Simulation summary

## TiS in P-6m2
MS0 results
density of states within about 0.4 eV of the Fermi level: 0.235 states/eV per atom

## MoCs₂OBr₅ (100) in I4mm, 3.7-Å-thick slab
r²SCAN+D3(BJ) results
net magnetic moment: 0.11 μB per atom